First-principles data

At the one-shot HSE06 on r2SCAN+rVV10 orbitals and geometries level, a free-standing (110) slab of monoclinic (P21/c) Hf0.5Zr0.5O2 with 8 cation layers (38 Å² in-plane cell with alternate Hf and Zr layers, 1 O replaced by 1 × 2 Cl at each of the two surfaces) (remark: this method missed its lab check; the k-mesh can miss a band edge) shows an IE from the bulk valence band edge (higher-E_vac face) of 9.63 eV and an ionisation energy from the bulk band edge (face with the lower vacuum level) of 9.49 eV.

According to r2SCAN+rVV10, an antipolar Pbca HfO2 (100) slab in vacuum (6 cation layers) (indexing cell 10.0 × 5.2 × 5.0 Å, biaxial strain: -3%, adsorbates: none) (remark: the same calculation in HSE06 missed its lab check; it may have no barrier to the lower form; only metastable; the k-mesh can miss a band edge) has an IE from the bulk valence band edge (higher-E_vac face) of 8.33 eV and an ionisation energy from the bulk band edge (face with the lower vacuum level) of 8.28 eV.